Computed values

1. Re$_2$OsC (P-3m1): r2SCAN meta-GGA shear elastic modulus 271.8 GPa, Young's modulus 671 GPa